First-principles data

## WPd3 [Fmmm]
PET-OMat-S (machine-learned potential) results
cell volume per atom: 15.1 Å³/atom

## Cu<sub>4</sub>CdCaO<sub>6</sub> [Pmm2], +1.5% equibiaxial strain in (100)
HSE12s results
cell volume per atom: 12.2 Å³/atom